Calculated properties

| crystal | symmetry | theory | result |
|---|---|---|---|
| orthorhombic Y₃Zr₂Zn₃ | Immm, no. 71 | DFT (r2SCAN) | nearest neighbours (Zr–Zn) 2.91 Å; nearest neighbours (Y–Zn) 3.04 Å |
| triclinic C₂₂H₁₆N₂O₂ | P1̄, no. 2 | r²SCAN+rVV10 | nearest neighbours (H–N) 1.02 Å; nearest neighbours (C–H) 1.08 Å; nearest neighbours (C–O) 1.25 Å; nearest neighbours (C–N) 1.36 Å; nearest neighbours (C–C) 1.37 Å |
| 6H-CaAlSi | P63/mmc | DFT (r2SCAN) | nearest neighbours (Al–Si) 2.42 Å; nearest neighbours (Ca–Al) 3.17 Å; nearest neighbours (Ca–Si) 3.19 Å |
| trigonal Sc₄Ga₂CN | P3̄m1, no. 164 | DFT (r2SCAN) | nearest neighbours (Sc–N) 2.25 Å; nearest neighbours (Sc–C) 2.26 Å; nearest neighbours (Sc–Ga) 2.96 Å |
| tetragonal Hf₅Al₁₁ | P4mm, no. 99 | DFT (r2SCAN) | nearest neighbours (Hf–Al) 2.84 Å; nearest neighbours (Al–Al) 2.86 Å |
| tetragonal Sr₂RhAuC | P4/mmm, no. 123 | DFT (r2SCAN) | nearest neighbours (Rh–C) 1.92 Å; nearest neighbours (Sr–C) 2.74 Å; nearest neighbours (Sr–Au) 3.34 Å |
| orthorhombic LaSn₂Se₄ | Cmcm, no. 63 | r²SCAN+rVV10 | nearest neighbours (Sn–Se) 2.82 Å; nearest neighbours (La–Se) 2.96 Å |
| orthorhombic NpSi | Pnma, no. 62 | DFT (r2SCAN) | nearest neighbours (Si–Si) 2.44 Å; nearest neighbours (Np–Si) 3.03 Å |
| Li2BaV2O7 | R32 | DFT (r2SCAN) | nearest neighbours (V–O) 1.69 Å; nearest neighbours (Li–O) 1.86 Å; nearest neighbours (Ba–O) 2.71 Å |
| tetragonal Ir₄PdIn₅ | P4/mmm, no. 123 | DFT (r2SCAN) | nearest neighbours (Ir–In) 2.79 Å; nearest neighbours (Pd–In) 2.85 Å |
| orthorhombic ZrNbFe | Amm2, no. 38 | DFT (r2SCAN) | nearest neighbours (Fe–Fe) 2.53 Å; nearest neighbours (Nb–Fe) 2.59 Å; nearest neighbours (Nb–Nb) 2.59 Å; nearest neighbours (Zr–Fe) 2.98 Å; nearest neighbours (Zr–Nb) 3.04 Å |
| Pd5Sn7 | I4mm | DFT (r2SCAN) | nearest neighbours (Pd–Sn) 2.57 Å |
| tetragonal lithium yttrium molybdate (LiYMo₂O₈) | I4̄, no. 82 | DFT (r2SCAN) | nearest neighbours (Mo–O) 1.78 Å; nearest neighbours (Y–O) 2.35 Å; nearest neighbours (Li–O) 2.39 Å |
| AlSb3Se6 | P21/m | r²SCAN+rVV10 | nearest neighbours (Al–Se) 2.45 Å; nearest neighbours (Sb–Se) 2.63 Å |
| K5O2I | Cmcm | r²SCAN+rVV10 | nearest neighbours (K–O) 2.53 Å; nearest neighbours (K–I) 3.39 Å |
| orthorhombic Ca₃Zn | Pnma, no. 62 | DFT (r2SCAN) | nearest neighbours (Ca–Zn) 3.05 Å |
| CuAuTe2 | C2/m | r²SCAN+rVV10 | nearest neighbours (Cu–Te) 2.57 Å; nearest neighbours (Au–Te) 2.63 Å |
| orthorhombic CrIr₂Al₈ | Immm, no. 71 | DFT (r2SCAN) | nearest neighbours (Cr–Al) 2.55 Å; nearest neighbours (Ir–Al) 2.56 Å |
| hexagonal ordered Sr₀.₄Ca₀.₆GaSi | P6̄m2, no. 187 | DFT (r2SCAN) | nearest neighbours (Ga–Si) 2.39 Å; nearest neighbours (Ca–Ga) 3.06 Å; nearest neighbours (Sr–Si) 3.25 Å |
| orthorhombic KLuMgTe₃ | Cmcm, no. 63 | r²SCAN+rVV10 | nearest neighbours (Mg–Te) 2.73 Å; nearest neighbours (Lu–Te) 3.05 Å; nearest neighbours (K–Te) 3.53 Å |
| Ca2MnSe3 | Pnma | DFT (r2SCAN) | nearest neighbours (Mn–Se) 2.49 Å; nearest neighbours (Ca–Se) 2.94 Å |
| hexagonal Ca₃Ir(CN)₃ | P6₃/m, no. 176 | DFT (r2SCAN) | nearest neighbours (C–N) 1.23 Å; nearest neighbours (Ir–C) 1.88 Å; nearest neighbours (Ca–N) 2.36 Å |
| Mg8IrBi2 | C2/m | DFT (r2SCAN) | nearest neighbours (Mg–Ir) 2.65 Å; nearest neighbours (Mg–Mg) 2.73 Å; nearest neighbours (Mg–Bi) 2.97 Å |
| tetragonal CuCoAlO₄ | P4₁, no. 76 | r²SCAN+U | nearest neighbours (Al–O) 1.89 Å; nearest neighbours (Cu–O) 1.89 Å; nearest neighbours (Co–O) 1.91 Å |